Computed values

We ran rev-vdW-DF2 on the reaction Ru(Me-amd)2(CO)2(g) + 2 BH3(g) → Ru(s) + 2 BH2N(C(CH3)(NCH3))(CH3)(g) + 2 CO(g) + H2(g) (Me-amd: N,N'-dimethylacetamidinate) (remark: this method missed its lab check, putting depositions too far uphill) and found that its electronic energy change of the reaction, ΔE is -1.46 eV, its reaction free energy at 200 °C with each gas at 1 bar is -2.81 eV, its reaction free energy at 300 °C with each gas at 1 bar is -3.08 eV and its reaction free energy at 400 °C with each gas at 1 bar is -3.34 eV. We ran transition-state theory on ωB97M-V//PBE0-D3(BJ) on the gas-phase reaction SiH3(NMe2) → SiH2 + HNMe2 (remark: not checked against measurements) and found that its base-10 logarithm of the high-pressure limiting rate constant (in s⁻¹) at 200 °C is -17.3, its base-10 logarithm of the high-pressure limiting rate constant (in s⁻¹) at 300 °C is -11.9 and its base-10 logarithm of the high-pressure limiting rate constant (in s⁻¹) at 400 °C is -8.1. When the noncentrosymmetric orthorhombic Pca2₁ polymorph of HfO2 ((011) film, -1% biaxial strain, single domain, axis 1 = long axis, axis 3 ∥ P (fluorite reference)) is calculated with r²SCAN+rVV10 (remark: not checked against measurements), the piezoelectric stress constant e33 is -1.39 C/m², the piezoelectric stress constant e31 is -1.22 C/m², the piezoelectric stress constant e32 is -1.35 C/m², the piezoelectric stress constant e15 is -0.12 C/m² and the piezoelectric stress constant e24 is 0.70 C/m². When aqueous [Ru(C4H4O6)(H2O)4]⁺ (octahedral, doublet, ligand bound by 1 alcohol O and 1 carboxyl O, protonated at alcohol O and carboxyl O; ligand, in any protonation state: L-tartrate) is calculated with B3LYP-D4/C-PCM with no outer waters, the bond length from Ru to the ligand's alcohol O is 1.917 Å, the Ru–O_carboxyl bond distance is 2.042 angstrom, the shortest Ru–Ow bond distance is 2.062 angstrom and the length of the longest ruthenium–water bond is 2.138 angstrom. We ran a collision-limit estimate on r²SCAN-D4//PBE0-D3(BJ) on the gas-phase reaction In(NH2)(NMe2)2 → In(NMe2)2 + NH2 (remark: not checked against measurements) and found that its maximum possible log10 k∞ at 200 °C, k∞ in s⁻¹ is -10.1, its maximum possible log10 k∞ at 300 °C, k∞ in s⁻¹ is -5.2 and its maximum possible log10 k∞ at 400 °C, k∞ in s⁻¹ is -1.8. When gaseous Ta(NH2)3 (name: triamidotantalum) is calculated with ωB97M-V//ωB97X-D3(BJ) (remark: more diffuse functions might bind the anion more; the ion is at best metastable), the tantalum 5d content of the orbital containing the added electron in the relaxed negative ion is 86 %, the hydrogen 1s content of the orbital containing the added electron in the relaxed negative ion is 6 %, the tantalum 6s content of the orbital containing the added electron in the relaxed negative ion is 5 % and the root-mean-square orbital radius r_rms of the excess electron (relaxed anion) is 1.5 angstrom. We ran r²SCAN on r²SCAN+rVV10 geometries on one H2 molecule in amorphous ZrO2 (at one cell's lowest site, centred 2.21 Å from the nearest atom of the undisturbed glass, closest contact H to O 2.28 Å) (remark: not checked against measurements; a learned potential made the glass; bonds of the glass change; for the intact gas, which may also react with the glass) and found that its insertion energy (from the gas phase, negative when bound) is 0.39 eV. We ran r²SCAN + T-matrix and Boltzmann transport on In_Al in zinc-blende AlAs (F-43m) (neutral defects at 1e20 cm⁻³) (remark: this method missed its lab check) and found that its mean phonon-defect scattering rate τ⁻¹ at a frequency of 0.5 THz is 0.025 ns⁻¹, its mean phonon-defect scattering rate τ⁻¹ at a frequency of 1 THz is 0.65 ns⁻¹, its mean phonon-defect scattering rate τ⁻¹ at a frequency of 1.5 THz is 10 ns⁻¹, its mean phonon-defect scattering rate τ⁻¹ at a frequency of 2 THz is 170 ns⁻¹, its mean phonon-defect scattering rate τ⁻¹ at a frequency of 3 THz is 49 ns⁻¹ and its mean phonon-defect scattering rate τ⁻¹ at a frequency of 4 THz is 40 ns⁻¹. When interstitial Si in TiSi2 (Cmcm) (in an open site, not as a dumbbell, lowest such form found) is calculated with PBEsol + dilute-defect thermodynamics with r²SCAN vibrations (remark: not checked against measurements), the log10 of the equilibrium defect concentration per lattice site at 400 °C in the stoichiometric crystal is -29.9, the log10 ceq (per lattice site) at 400 °C, Si-rich by 0.2 at.% is -27.2 and the log10 ceq (per lattice site) at 400 °C, Ti-rich by 0.2 at.% is -34.2. We ran r²SCAN+rVV10 on the etch step (*Si)GeHF2 + HCl(g) → *SiH + GeHClF2(g) (HCl breaking the last Ge-Si back bond) on Si(111), with one H on each top Si atom (1.15 nm² cell) and found that its transition-state shift in the cell's outward dipole moment, referenced to the surface before the step is -0.05 e Å, its charge q on the reacting Si at the TS geometry by Hirshfeld partitioning is 0.05 e, its charge q on the reacting Ge at the TS geometry by Hirshfeld partitioning is 0.47 e, its charge q on the reacting Cl at the TS geometry by Hirshfeld partitioning is -0.17 e, its charge q on the reacting H at the TS geometry by Hirshfeld partitioning is -0.01 e and its change in outward dipole moment per cell after the reaction step and removal of any gaseous product, relative to the surface before the step is 0.28 e Å. We ran HSE06 (relaxed in HSE06) on fluorine incorporated in place of oxygen in an amorphous InGaZnO4 network quenched at 3 kelvin per picosecond (EF = EC, μ = ½E(F2) and ½E(O2), site with original d(O–Ga) = 1.82 Å, d(O–Zn) = 1.91 Å, d(O–In) = 2.07 Å) (remark: a learned potential made the glass; not checked against measurements; one site in one model; the ion has left its site, so it's more like an interstitial near a neutral vacancy; includes a lasting rearrangement of the glass) and found that its energy required to form the defect in charge state -1 is 0.73 eV. We ran r²SCAN+rVV10 on the etch step (*O)3SiBr + HF(g) → (*O)3SiF + HBr(g) (HF replacing Br) on low-cristobalite SiO2(101) carrying 4.9 single silanol (≡Si–OH) sites per nm² (in-plane cell area of 1.63 nm²) and found that its r(Si–F) (newly formed bond, product) is 1.58 angstrom. When the step from cyclo[CCCH2CH2CHCHCHCH2]* and O* (initial state) to cyclo[CCCH2CH2CCHCHCH2]* and OH* (final state) on the Rh(211) facet is calculated with optB88-vdW//rev-vdW-DF2 (remark: not checked against measurements), the reaction energy relative to isolated adsorbed species, without coadsorbate interactions is 0.29 eV. When the reaction MoOCl4 → MoOCl3* + Cl* at a full inhibitor layer of butanal (bound by butanal → C4H7O* + ½ H2; 5.9 per nm²) on bare Mo(110) surface (1.54 nm² surface unit cell, gas-phase pressure of 10 Pa) is calculated with transition-state theory on rev-vdW-DF2//r²SCAN+rVV10 (remark: not checked against measurements; an unconfirmed saddle; each molecule is taken to wait as the bound ion; the adsorbed precursor is ionized, so this holds only at about one per cell; the inhibitors move aside, over an unknown barrier; with estimated vibrations), the log10 of the rate constant from the adsorbed state in s⁻¹ at 400 °C is -3.7. We ran DFT (r2SCAN) on the F_i–O_i center in zinc-blende Si0.5Ge0.5 (F-43m) (an ordered alloy, charge -1, Cs symmetry, local vibrational mode: the 2nd highest of 7 found about its light atoms) (remark: the defect has a further local mode, which wasn't calculated) and found that its ν_harm(¹⁸O) − ν_harm(¹⁶O) for isotopic substitution of the defect O is -21.0 1/cm. When V_O in amorphous In-Ga-Zn-O (In:Ga:Zn = 1:3:6 at. ratio) (N = 154 atoms, sample 7) is calculated with HISS (remark: a learned potential made the glass; not checked against measurements), the percolation threshold energy for long-range hopping above the most stable site, charge state +2 is 2.13 eV. We ran PBE0-D3(BJ)//ωB97X-D3(BJ) on the dissociative attachment process e + PbF2 → F⁻ + PbF in the gas phase (remark: not checked against measurements) and found that its thermochemical onset at 0 K is 1.11 eV. When cleavage of the SiH(NiPr2)–H bond in gas-phase SiH2(NiPr2) is calculated with ωB97M-V//ωB97X-D3(BJ) (remark: not checked against measurements), the bond dissociation energy D_0 is 2.03 eV. When the reaction WF6* + SiI3* → WF5* + SiFI3* on Si-terminated tetragonal WSi2(112) is calculated with RPBE//rev-vdW-DF2 (remark: DFT didn't follow the whole path; further bonds break past the saddle), the transition-state energy relative to the separately adsorbed reactants is 1.17 eV. When an In atom (with a share of the trapped electrons; neighbours O at 2.13, 2.21, 2.27 and 2.57 Å; nearest metal In at 3.15 Å; 2.41 Å from the defect) at interstitial H (charge -1; as a hydroxyl; nearest metals In at 2.4 Å, In at 2.7 Å, In at 2.7 Å, In at 2.8 Å and In at 3.0 Å) in a-InGaO (In:Ga = 1:2) is calculated with HSE06 ΔSCF on r²SCAN geometries (remark: not checked against measurements; a learned potential made the glass; it may ionize in a larger cell; metals trap two of the electrons, and in HSE06 such forms are almost never as stable as charge +1; includes a lasting rearrangement of the glass; without the cell's charged background, about 0.2 eV higher per unit of positive charge), the In 3d binding energy relative to the average for indium in the defect-free film is -1.07 eV. We ran DFT (r2SCAN) on the Ti-H pair (Ti on Cu's site and interstitial H) in Cu (Fm-3m) (108-site supercell, 1.87 Å apart, sharing 3 host neighbours, H beside 3 Cu) and found that its relaxation volume difference ΔΩ_rel (pair minus sum of isolated defects) is 1.6 Å3, its maximum host-atom displacement is 0.15 angstrom, its net Bader charge of titanium is 1.41 e, its shortest titanium-copper distance is 2.55 angstrom, its offset Δr(Ti) from the lattice site is 0.03 angstrom and its net Bader charge of hydrogen is -0.36 e. We ran ωB97X-D3(BJ) on gaseous Co(CO)(NO)⁺ (doublet, cation of: carbonyl(nitrosyl)cobalt) and found that its Co–C distance is 1.954 angstrom, its Co–N distance is 1.803 angstrom and its C–Co–N angle is 151 degrees. When Fe_i in beta-CSi (neutral charge state, spin moment 2 μB, defect density 1×10²⁰ cm⁻³) is calculated with HSE06 (partly with r²SCAN force constants) + T-matrix and Boltzmann transport (remark: the same calculation in r2SCAN missed its lab check; leaves out scattering by the defect's spin or reorientation; may not be converged in the phonon mesh; from a small supercell, whose images affect the defect strongly), the LTC at 300 K with a 20 nm boundary MFP is 28.1 W/m·K, the LTC at 300 K with a 100 nm boundary MFP is 56.3 W/m·K and the LTC at 300 K with a 1000 nm boundary MFP is 88.8 W/m·K. We ran LAK + defect scattering theory on Cd on W's site in W (Im-3m) (remark: spin-orbit coupling would change it) and found that its Δρ0/c in the dilute limit is 15.4 μΩ cm per at.%. We ran DD-PBE0 on r²SCAN geometries on zinc interstitial in amorphous MgAl2O4 (ground-state site in each structural model, averaged over models) (remark: not checked against measurements; a learned potential made the glass) and found that its (+2/0) CTL above the VBM is 4.88 eV. We ran DFT (PBEsol) on amorphous-phase Rh20Si80 (prepared by the melt-quenching technique) (remark: a learned potential made the glass) and found that its typical Rh–Rh nearest-neighbor distance is 2.87 angstrom, its representative nearest-Si distance for Rh atoms is 2.35 angstrom and its typical Si–Si nearest-neighbor distance is 2.36 angstrom. We ran DFT (r2SCAN) on Zn_i in HfO4Si (I4_1/amd) (remark: this charge state isn't settled) and found that its d_min(Zn–O), q = -4 is 1.88 angstrom. When gaseous LaEtCl2⁻ (doublet, anion of: dichloro(ethyl)lanthanum) is calculated with ωB97X-D3(BJ), the energy of zero-point vibrations is 1.737 eV. We ran DFT (r2SCAN) on an In atom (neighbours O at 2.07, 2.09, 2.21 and 2.37 Å; H at 1.78 Å; nearest metal Zn at 3.15 Å; 1.78 Å from the defect) at an O vacancy holding two H (charge 0; as two H on metals; the missing O was bonded to 3 In and 1 Zn; nearest metals In at 2.1 Å, In at 2.2 Å, Zn at 2.3 Å, In at 3.1 Å and In at 3.2 Å) in non-crystalline In–Ga–Zn oxide with [In]:[Ga]:[Zn] = 10:1:1 (remark: such values missed their lab check, which had only other elements; a learned potential made the glass) and found that its ¹¹⁵In NMR quadrupolar coupling parameter C_Q is 239 MHz and its quadrupolar asymmetry is 0.33. When the gas-phase dissociation GeHMeCl2 → GeMeCl2 + H is calculated with r²SCAN-D4//ωB97X-D3(BJ) (remark: not checked against measurements), the bond dissociation energy D_0 is 3.26 eV. When the gas-phase dissociation SiH2F(NsBu2) → SiH2(NsBu2) + F is calculated with PBE0-D3(BJ)//ωB97X-D3(BJ) (remark: not checked against measurements), the bond dissociation energy D_0 is 6.40 eV. We ran RPBE//rev-vdW-DF2 on Cl3W (R-3) (remark: not checked against measurements; has imaginary modes; open d shells are described poorly without a U) and found that its ΔHf(298 K) from W(s) and Cl2(g, 1 bar), harmonic approximation is -0.676 eV/atom.